| Crystal | Space group | System | Method | Remark | Result |
|---|---|---|---|---|---|
| Ta4Mo | R-3m | +1.5% uniaxial strain along [11-20] | DFT-PBEsol | - | N(E) within ~0.2 eV of EF 1.057 states/eV per atom; strain energy 2.140 meV/atom; uniaxial normal stress (compression negative) 2.661 GPa |
| NaZnCl3 | R-3 | on the lattice of NaMnCl3 | HSE06+BSE | - | binding energy of the lowest Q = 0 exciton 1.198 eV; optical gap (lowest bright exciton) 4.480 eV; n_BSE(589 nm) 1.886 |
| NbRu7 | Fmm2 | - | DFT-PBEsol | - | bulk resistivity at room temperature 17.8 uOhm cm |
| gamma′-TiCo3 | - | - | WC | - | N(E) within ~0.2 eV of EF 1.224 states/eV per atom; mean Fermi velocity ⟨vF⟩ 2.338 10⁵ m/s; spin polarization near the Fermi level -59.94 %; largest local magnetic moment (spin contribution) 1.058 μB |
| ZrRh2Ga | Immm | - | DFT (r2SCAN) | - | calculated band gap Eg 0.00 eV |
| TaZrCN | P63mc | on the lattice of TaNbCN | hybrid DFT (HSE06) | - | N(E) within ~0.2 eV of EF 0.204 states/eV per atom |
| CdHfN2 | R-3m | -1.6% biaxial strain in the (0001) plane | DFT (r2SCAN) | - | calculated band gap Eg 2.09 eV |
| La2YO3 | P-3m1 | +2.4% biaxial strain in the (0001) plane | DFT (LDA) | - | mean atomic volume 15.4 Å³ per atom |
| ScKTe2 | P-3m1 | - | DFT (r2SCAN) | - | formation energy from the elements -1.48 eV atom⁻¹ |
| Al2In2PAs3 | C2/m | - | DFT (r2SCAN) | - | mean atomic volume 20.0 Å³ per atom |
| In4Ga2As3Sb3 | P3m1 | - | HISS | - | calculated band gap Eg 0.00 eV |
| T′-La2CuO4 | I4/mmm | - | hybrid DFT (HSE06) | - | N(E) within ~0.2 eV of EF 0.085 states/eV per atom |
| ZnAl3 | P-6m2 | - | hybrid DFT (HSE06) | - | single-crystal elastic constant C13 60.87 GPa; single-crystal elastic constant C33 99.53 GPa; single-crystal elastic constant C44 9.68 GPa; polycrystalline Poisson's ratio ν (Hill average) 0.391; isotropic aggregate VP 5.117 km/s; speed of sound (shear waves, polycrystal) 2.161 km/s |
| Ru5Ni | P-6m2 | at 20 GPa | hybrid DFT (HSE06) | - | lowest Γ-point phonon frequency excluding acoustic modes (imaginary reported as negative) 91.16 cm^-1 |
| Al5InSbAs5 | Cm | - | DFT-PBEsol | - | mean atomic volume 25.3 Å³ per atom |
| Sc2InGa3N6 | Pm | - | r2SCAN+D3(BJ)-ATM | doubtful | hole effective mass (harmonic mean over directions) 0.649 m_e |